DFT results

Calculations on orthorhombic SiSe2 with r2SCAN+rVV10 yield a ratio of bulk modulus to shear modulus of 2.24, a longitudinal sound velocity of 2.55 km/s, a transverse sound velocity of 1.35 km/s, an average acoustic velocity of 1.51 km/s, a θ_Debye of 148 K and a minimum lattice thermal conductivity of 0.32 W/mK.

With r2SCAN shifted to the HSE06 gap, we obtain for walstromite (BaCa2Si3O9) a principal refractive index at 589 nm (36° from b) of 1.69, a principal refractive index at 589 nm (axis inclined 37° to c) of 1.69 and a n(589 nm) at 37° from the a axis of 1.70.